## YCoGe$_2$ (space group Cmcm), (011) top surface, current along [100], single crystal with fully diffuse surfaces
r2SCAN + a Boltzmann size-effect model results
remark: not checked against measurements; its bulk resistivity comes from a calculation that missed its lab check
295 K resistivity of a square nanowire, 5 nm × 5 nm cross-section: 39.2 μΩ cm
295 K resistivity of a square nanowire, 10 nm × 10 nm cross-section: 27.6 μΩ cm
295 K resistivity of a square nanowire, 20 nm × 20 nm cross-section: 22.0 μΩ cm